According to GFN1-xTB (tight binding), ordered InP₀.₃₇₅As₀.₆₂₅ (space group P2) has an average volume per atom of 27.4 Å3/atom.